LiMg6AlO8 [Fm-3m] by r2SCAN+rVV10 -> shear modulus 134 GPa, Young modulus 317 GPa